{"formula": "Al3 N8 Sc5", "sg": "P4mm", "case": "neutral N vacancy (V_N) (site 5 of 6), 32 atoms per supercell", "xc": "r2SCAN", "mean outward shift of the defect site's first shell of neighbours [Å]": 0.050, "largest shift of a host atom [Å]": 0.081}
{"formula": "Ge2 Si13 Sn1", "sg": "P-42m", "case": "neutral Si vacancy (V_Si) (site 2 of 4), 32 atoms per supercell", "xc": "PBEsol", "mean outward shift of the defect site's first shell of neighbours [Å]": -0.337, "largest shift of a host atom [Å]": 0.502}